According to r2SCAN+rVV10 with HSE06 band edges, F at the Se position in CsCdAsSe3 (P21/c) (Wyckoff 4e, x = 0.21, y = 0.11, z = 0.47) (remark: further charges may be stable) has a transition level above valence band (+1/-1) of 1.53 eV and a transition level below conduction band (+1/-1) of 1.30 eV.